We ran r²SCAN+rVV10 on Ruddlesden-Popper Sr2TiO4 with 2 Al for Ti and 1 O vacancy in 4 formula units (lowest arrangement found, stress-free, space group Cmmm, the ideal Ruddlesden-Popper cell's axes a ≤ b) (remark: not checked against measurements) and found that its lattice constant a is 3.854 Å, its lattice constant b is 3.856 Å, its lattice constant c is 12.362 Å, its volume per formula unit is 91.85 Å³ and its mean bond angle at the anions that join octahedra is 180.0 degrees.
We ran HSE06-D3(BJ)//r²SCAN+rVV10 on an inhibitor layer of trimethylamine (bound by NMe3 → NMe3*) on amorphous HfO2 with 6.7 OH per nm² (1.19 nm² cell) (remark: r2SCAN+rVV10 missed its lab check on layers' densities and losses; one more molecule would fit; one patch of a glass that a learned potential made; this layer may not form) and found that its saturation coverage (until sites run out or further molecules gain over 0.5 eV less than the first) is 0.8 molecules per nm².
We ran HSE06 on F on O's site next to a vacancy of O in MgO (Fm-3m) (in the lowest form on its migration path) (remark: a rival form or path lies close; not checked against measurements) and found that its relaxation volume (charge +1, Fermi level at the valence band top) is 4.4 Å³ and its relaxation volume (charge +1, Fermi level at the conduction band bottom) is 14.7 Å³.
When an O atom (bonded to 1 In, 1 Ga and 1 Zn; 3.58 Å from the defect) at interstitial H (charge +1; as a hydroxyl; nearest metals Zn at 2.5 Å, Zn at 2.5 Å, In at 2.6 Å, In at 2.8 Å and In at 3.1 Å) in non-crystalline InGaZnO4 is calculated with HSE06 on r²SCAN geometries (remark: such values missed their lab check; a learned potential made the glass; includes a lasting rearrangement of the glass; the sign means little, as η is near 1), the quadrupole coupling C_Q of ¹⁷O is 5.41 MHz.
When a Cl atom (bonded to W) of intact adsorbed WCl5 on bare, unpassivated (110) NiAl (coverage 1.08 per nm²) is calculated with r²SCAN+rVV10, the bond length Cl-W is 2.35 Å and the height above the adsorbate-free surface's top heavy atom is 4.6 Å.
We ran ωB97M-V//ωB97X-D3(BJ) on gaseous SnHEt3 (name: triethylhydridotin) (remark: the ion is at best metastable) and found that its root-mean-square radius of the extra electron's orbital in the relaxed anion is 2.4 Å.
When H interstitial at the (011) twin boundary in MnP-type NiSi (one solute atom per 0.66 nm²) is calculated with r2SCAN (remark: not checked against measurements), the Rice-Wang change in the work of separation per solute atom (negative if embrittling) (solute at its most stable site on either fracture surface) is -1.70 eV, the change in the work of separation per area (solute at its most stable site on either fracture surface) is -0.41 J/m² and the free-surface segregation energy from an interstitial site in bulk NiSi (negative if bound) (solute at its most stable site on either fracture surface) is -1.82 eV.
We ran harmonic transition-state theory on rev-vdW-DF2 on the reaction CH2CH* → CH2C* + H* on Al-terminated RuAl(100) (remark: this method missed its lab check on barriers) and found that its log10 of the forward rate constant in s⁻¹ (200 °C) is 2.7, its log10 of the forward rate constant in s⁻¹ (300 °C) is 4.3, its log10 of the forward rate constant in s⁻¹ (400 °C) is 5.4 and its log10 of the backward rate constant in s⁻¹ (300 °C, per site at unit coverages) is 10.5.
When Si_{i} in 4H-carborundum (net spin 0 μB at charge +4 and 1 μB at charge +3, in a metastable form at charge +3) is calculated with HISS (remark: one charge is never the lowest (negative U); an unsure charge correction; from an extrapolated curve; such barriers missed their lab check, and real ones can be far lower), the classical capture barrier from the configuration-coordinate curves (electron capture at charge +4) is 1.80 eV.
When Hg2AsF6 (C2/m) (r2SCAN structure, axes a < c < b) is calculated with r²SCAN + Boltzmann transport with a constant mean free path (remark: this method missed its lab check; without dispersion, so weakly bound layers or chains may lie too far apart; so anisotropic that a polycrystal's value can lie far from the mean; numerically unsure, as it hardly conducts in one direction), the apparent carrier density from the size of the mean Hall coefficient at 295 K is 0.244 ×10²² cm⁻³.
We ran ωB97X-D3(BJ) on the reactant complex of the gas-phase reaction Ru(EtCp)(dmpd) + C6H5OH → Ru(OC6H5)(EtCp) + Hdmpd (singlet; second reactant: a molecular model of a phenolic hydroxyl; surface modeled: an oxidised carbon mask, or a resist; Hdmpd: 2,4-dimethyl-1,3-pentadiene, dmpd: 2,4-dimethylpentadienyl) and found that its entropy at 298 K and 1 bar relative to the separated reactants is -180.4 J/(mol K) and its total Hirshfeld charge on the first reactant's atoms is 0.07 e.
We ran PBEsol on rutile-structured TiO2 with 2 yttrium substituted for titanium and 1 missing oxygen atom per 8 formula units (lowest arrangement found, (001) film at -2% biaxial strain, space group Imm2) (remark: not checked against measurements) and found that its lowest zone-center optical phonon (23-atom cell, no LO-TO splitting) is 22 cm-1 and its highest zone-center optical phonon (23-atom cell, no LO-TO splitting) is 838 cm-1.
When detachment of the CCH2CH2CHCHCH2CH2CH ring from Ru(cyclo[CCH2CH2CHCHCH2CH2CH])(CH2CHCH2)2* on Ru(0001), with the ring and Ru(CH2CHCH2)2 both remaining adsorbed is calculated with harmonic transition-state theory on r²SCAN+rVV10//rev-vdW-DF2 (remark: the same calculation in rev-vdW-DF2 missed its lab check on barriers; the barrier may be far too high, as the path may not begin at the reactant's lowest pose), the log10 of the forward rate constant in s⁻¹ (200 °C) is 4.6, the log10 of the forward rate constant in s⁻¹ (300 °C) is 6.1, the log10 of the forward rate constant in s⁻¹ (400 °C) is 7.2 and the log10 of the backward rate constant in s⁻¹ (300 °C, per site at unit coverages) is -1.4.
When the gas-phase dissociative ionization e⁻ + GaMe(OH)2 → Ga(OH)2⁺ + CH3 + 2 e⁻ is calculated with r²SCAN-D4//ωB97X-D3(BJ) (remark: not checked against measurements), the thermochemical threshold energy at 0 K is 10.87 eV.
We ran HSE06 on an adatom of W on free-standing monolayer 2H-MoSe2 (remark: the same atoms are lower as another defect; such values missed their lab check) and found that its transition level above valence band (+2/+1) is -0.30 eV, its transition level below conduction band (+2/+1) is 2.27 eV, its transition level relative to the vacuum level (+2/+1) is -6.02 eV, its transition level above valence band (+1/0) is 0.59 eV, its transition level below conduction band (+1/0) is 1.39 eV and its transition level relative to the vacuum level (+1/0) is -5.13 eV.
When layered hexagonal (held flat) Al0.75Sc0.25N with Ga on 8.33% of the cation sites (clamped to the wurtzite phase's (0001) plane at -2% biaxial strain, one quasi-random Al32Sc12Ga4N48 cell) is calculated with r²SCAN+rVV10, the mean Bader charge of Al is 2.52 e, the mean Bader charge of Ga is 1.70 e, the mean Bader charge of Sc is 1.84 e and the mean Bader charge of N is -2.28 e.